Computed values

r²SCAN+U predicts that Li₂CrAsO₇C (P2₁/m) has an n-type DOS effective mass of 2.5 m_e, a CB effective density of states at room temperature of 9.8e+19 cm⁻³, a ΔE to next CB (same spin) of 0.07 eV, a mh* of 6.4 m_e, a m*_DOS,h of 10 m_e and a NV (300 K) of 8.1e+20 cm⁻³.
r²SCAN shifted to the HSE06 gap predicts that Sn₂AlTlF₈ (P1̄) has a refractive index at 589 nm in a direction 48° from the a axis of 1.73, a n(589 nm) at 10° from c of 1.79 and an index of refraction at 589 nm along a principal axis tilted 48° from b of 1.84.
r2SCAN meta-GGA predicts that PdNb₄Ta₃ (Pmmm) has a B0 of 193 GPa.
r²SCAN+rVV10 gives C₈H₆N₆O₅ (P1̄) a volume of 10.0 Å³/atom.
r²SCAN+rVV10 predicts that ordered TlI₀.₈Cl₀.₂ (I4) has a mean Bader effective charge QB of Tl of 0.61 e, a mean Bader effective charge QB of I of -0.58 e and a mean Bader effective charge QB of Cl of -0.73 e.
r²SCAN+rVV10 gives GaBeKCl₄ (P2₁/m) a Be–Cl nearest-neighbor distance of 2.01 Å, a Ga–Cl nearest-neighbor distance of 2.86 Å and a K–Cl nearest-neighbor distance of 3.05 Å.
r2SCAN meta-GGA predicts that SrCu(HF2)F4 (P-1) has a H–F nearest-neighbor distance of 1.15 Å, a Cu–F nearest-neighbor distance of 1.75 Å and a Sr–F nearest-neighbor distance of 2.49 Å.
r2SCAN meta-GGA gives elpasolite ScNaCs₂F₆ (Fm3̄m) a n(Cs 5p) per atom summed over filled states of 5.9, a Cs 5p-band center vs. VBM (occupied states) of -3.97 eV, a n(Sc 3d) per atom summed over filled states of 1.0, a Sc 3d-band center vs. VBM (occupied states) of -1.43 eV, a n(F 2p) per atom summed over filled states of 5.7 and a F 2p-band center vs. VBM (occupied states) of -0.75 eV.
r2SCAN meta-GGA predicts that Hf2Pt9Al (P4/mmm) (remark: metallic, and in good metals electrons carry most of the heat) has a ratio of bulk to shear moduli (K/G) of 2.42, a longitudinal acoustic velocity of 4.51 km s⁻¹, a sound velocity vT (shear mode) of 2.33 km s⁻¹, a mean sound speed of 2.61 km s⁻¹, a θD of 310 K and a κ_min of 0.82 W/mK.
r2SCAN meta-GGA gives Cu₄Ca₃Sb₄ (P3̄m1) a formation energy from the elements of -0.60 eV/atom.
r²SCAN+rVV10 shifted to the HSE06 gap gives NbSeS (R3m) a zero-frequency electronic refractive index of 4.46, an electronic contribution to the dielectric constant of 19.9, a refractive index at a wavelength of 589 nm of 2.95, a zero-frequency electronic birefringence Δn(0) of 1.860, a birefringence value (Δn) at λ = 589 nm of 0.577 and a direct-transition absorption onset at α = 1 × 10⁴ cm⁻¹ of 0.70 eV.
r²SCAN shifted to the HSE06 gap gives layered perovskite Ti₂Ca₃O₇ a refractive index along the a axis at 589 nm of 2.20, a refractive index along the b axis at 589 nm of 2.17 and a refractive index along the c axis at 589 nm of 2.16. In the lab, it shows a refractive index of 2.22 (at 589 nm, in the basal plane) and a refractive index of 2.16 (at 589 nm, along c).
r²SCAN+rVV10 gives PtTe₂ (platinum ditelluride) (Pnma) a density of states at the Fermi energy including spin-orbit interaction of 0.38 per eV per atom.
r2SCAN meta-GGA predicts that Ag6Zn6Sn (Immm) has a mean Bader effective charge QB of Ag of -0.18 e, a mean Bader effective charge QB of Zn of 0.14 e and a mean Bader effective charge QB of Sn of 0.26 e.
r²SCAN+rVV10 gives La6RhSb2 (P-62m) a logarithmic volume derivative of the magnetic moment of 3.84 and a bulk modulus of 48.8 GPa.
r²SCAN+rVV10 shifted to the HSE06 gap predicts that C16H20CoN14S2 (P-1) has an index of refraction at 589 nm along a principal axis tilted 37° from b of 1.62, a refractive index at 589 nm in a direction 56° from the a axis of 1.65 and a n(589 nm) at 23° from c of 1.83.
r²SCAN+rVV10 gives C₂₁H₁₄BrNO (P1̄) an n-type DOS effective mass of 6.7 m_e, a CB effective density of states at room temperature of 4.3e+20 cm⁻³, a ΔE to next CB of 0.18 eV, a mh* of 24 m_e, a m*_DOS,h of 12 m_e and a NV (300 K) of 1.1e+21 cm⁻³.
r2SCAN meta-GGA gives Tl2Mn2SnS6 (C2/m) a worst-axis ρ0λ of 80.7 ×10⁻¹⁶ Ω m² and a spin polarisation of the current of 100 %.
r2SCAN meta-GGA predicts that Bi₂RhMg (P3̄m1) has a n(Rh 4d) per atom summed over filled states of 8.6, an occupied Rh 4d band center relative to the Fermi level of -2.35 eV, a n(Bi 6s) per atom summed over filled states of 1.8, an occupied Bi 6s band center relative to the Fermi level of -11.15 eV, a n(Bi 6p) per atom summed over filled states of 3.5 and an occupied Bi 6p band center relative to the Fermi level of -2.98 eV.
r2SCAN meta-GGA gives Ag₃LaCa₂ (P4/mmm) a n(La 5d) per atom summed over filled states of 2.5, an occupied La 5d band center relative to the Fermi level of -1.74 eV, a n(La 4f) per atom summed over filled states of 0.1, an occupied La 4f band center relative to the Fermi level of -1.58 eV, a n(Ag 4d) per atom summed over filled states of 9.8 and an occupied Ag 4d band center relative to the Fermi level of -5.05 eV.
r2SCAN meta-GGA gives NaS₂ (disodium tetrasulfide) (I4̄2d) a ratio of bulk to shear moduli (K/G) of 2.35, a longitudinal acoustic velocity of 4.09 km s⁻¹, a sound velocity vT (shear mode) of 2.13 km s⁻¹, a mean sound speed of 2.38 km s⁻¹, a θD of 251 K and a κ_min of 0.58 W/mK.
r2SCAN meta-GGA gives Al₂Ra₃Ge₂ (Immm) a Fermi-level DOS projected onto Ra 6d orbitals (per eV per Ra atom) of 0.53, a Fermi-level DOS projected onto Al 3p orbitals (per eV per Al atom) of 0.29, a Fermi-level DOS projected onto Ge 4s orbitals (per eV per Ge atom) of 0.008 and a Fermi-level DOS projected onto Ge 4p orbitals (per eV per Ge atom) of 0.16.
r2SCAN meta-GGA predicts that MnCoB2 (P21/m) has a modulus of rigidity of 156 GPa, a Young's modulus E of 390 GPa, a Poisson ratio (ν) of 0.25, a density of 7.01 g/cm3, a bulk modulus of 258 GPa and a universal anisotropy index (5G_V/GR + KV/KR − 6) of 0.38.
r²SCAN+rVV10 shifted to the HSE06 gap predicts that TlUH2Cl8 (P-1) has a refractive index at 589 nm in a direction 28° from the a axis of 1.76, an index of refraction at 589 nm along a principal axis tilted 31° from b of 1.79 and a n(589 nm) at 5° from c of 1.86.